Calculated properties

Q: What does rev-vdW-DF2 give for an ordered monolayer of the sulfonic acid C12H26O3S (R-SO3H → RSO3* + H*, R = dodecyl, H* on a surface anion) on unfunctionalized RuO<sub>2</sub>(110) (Γ = 2.55 molecules nm⁻², 1/cell) (remark: not checked against measurements; r2SCAN+rVV10's magnetism here may be an artefact)?
A: The work function of the surface without the monolayer is 5.69 eV.

Q: What does optB88-vdW on rev-vdW-DF2 geometries give for an ordered monolayer of the carboxylic acid C7HF5O2 (R-COOH → RCOO* + ½ H2, R = pentafluorophenyl) on unfunctionalized RuAl(110) (Γ = 2.66 molecules nm⁻², 1/cell) (remark: not checked against measurements; r2SCAN+rVV10's magnetism here may be an artefact; noisy by about 0.05 eV)?
A: The work function of the surface without the monolayer is 4.91 eV.

Q: What does r2SCAN+rVV10 on rev-vdW-DF2 geometries give for an ordered monolayer of C6H6O (R-OH → RO* + ½ H2, R = phenyl) on clean Mo(110) (Γ = 4.09 molecules nm⁻², 2/cell) (remark: not checked against measurements)?
A: The work function of the surface without the monolayer is 4.77 eV.

Q: What does BEEF-vdW on rev-vdW-DF2 geometries give for an ordered monolayer of the amine C4H11N (R-NH2 → RNH2*, R = butyl) on clean Al(111) (Γ = 3.63 molecules nm⁻², 1/cell) (remark: not checked against measurements)?
A: The work function of the surface without the monolayer is 4.29 eV.

Q: What does optB88-vdW on rev-vdW-DF2 geometries give for an ordered monolayer of the phosphonic acid C11H26NO3P (R-PO(OH)2 → RPO3H* + ½ H2, R = 11-aminoundecyl) on clean W(110) (Γ = 3.54 molecules nm⁻², 1/cell) (remark: not checked against measurements; noisy by about 0.05 eV)?
A: The work function of the surface without the monolayer is 5.06 eV.

Task: estimate the rev-vdW-DF2 result for an ordered monolayer of the carboxylic acid C13H26O2 (R-COOH → RCOO* + ½ H2, R = dodecyl) on bare Nb(110) (4.34 molecules per nm², 1 per cell) (remark: not checked against measurements).
Answer: work function of the surface without the monolayer 4.68 eV

Task: estimate the optB88-vdW on rev-vdW-DF2 geometries result for an ordered monolayer of the phosphonic acid C8H19O3P (R-PO(OH)2 → RPO3* + H2, R = octyl) on clean Rh(111) (Γ = 3.22 molecules nm⁻², 1/cell) (remark: not checked against measurements; noisy by about 0.05 eV).
Answer: work function of the surface without the monolayer 5.46 eV

Task: estimate the r2SCAN+rVV10 on rev-vdW-DF2 geometries result for an ordered monolayer of the thiol C6HF5S (R-SH → RS* + ½ H2, R = pentafluorophenyl) on clean Cu(100) (Γ = 2.63 molecules nm⁻², 1/cell) (remark: not checked against measurements).
Answer: work function of the surface without the monolayer 4.66 eV

Q: What does BEEF-vdW on rev-vdW-DF2 geometries give for an ordered monolayer of the carboxylic acid C13H26O2 (R-COOH → RCOO* + ½ H2, R = dodecyl) on clean β-Mo<sub>2</sub>N(001) slab (Γ = 5.54 molecules nm⁻², 1/cell) (remark: not checked against measurements; r2SCAN+rVV10's magnetism here may be an artefact)?
A: The work function of the surface without the monolayer is 4.06 eV.

Task: estimate the BEEF-vdW on rev-vdW-DF2 geometries result for an ordered monolayer of the phosphonic acid C12H27O3P (R-PO(OH)2 → RPO3H* + ½ H2, R = dodecyl) on bare Ti(0001) (3.85 molecules per nm², 2 per cell) (remark: not checked against measurements; r2SCAN+rVV10's magnetism here may be an artefact).
Answer: work function of the surface without the monolayer 4.53 eV

Q: What does optB88-vdW on rev-vdW-DF2 geometries give for an ordered monolayer of the alkyne C14H26 (R-C≡CH → RCC* + ½ H2, R = dodecyl) on clean Ni(111) (Γ = 5.5 molecules nm⁻², 2/cell) (remark: not checked against measurements; noisy by about 0.05 eV)?
A: The work function of the surface without the monolayer is 5.39 eV.

Task: estimate the r2SCAN+rVV10 on rev-vdW-DF2 geometries result for an ordered monolayer of the thiol C10H5F17S (R-SH → RS* + ½ H2, R = 1H,1H,2H,2H-perfluorodecyl) on tetragonal W<sub>2</sub>N of β-Mo<sub>2</sub>N type, bare (001) surface (Γ = 3.64 molecules nm⁻², 2/cell) (remark: not checked against measurements).
Answer: work function of the surface without the monolayer 3.92 eV

Task: estimate the optB88-vdW on rev-vdW-DF2 geometries result for an ordered monolayer of the amine C18H39N (R-NH2 → RNH2*, R = octadecyl) on bare WC(0001), ending in W (Γ = 3.9 molecules nm⁻², 2/cell) (remark: not checked against measurements; noisy by about 0.05 eV).
Answer: work function of the surface without the monolayer 5.10 eV

Q: What does optB88-vdW on rev-vdW-DF2 geometries give for an ordered monolayer of the thiol C6H5F9S (R-SH → RS* + ½ H2, R = 1H,1H,2H,2H-perfluorohexyl) on clean Au(111) (Γ = 2.29 molecules nm⁻², 1/cell) (remark: not checked against measurements; noisy by about 0.05 eV; without the herringbone reconstruction)?
A: The work function of the surface without the monolayer is 5.50 eV.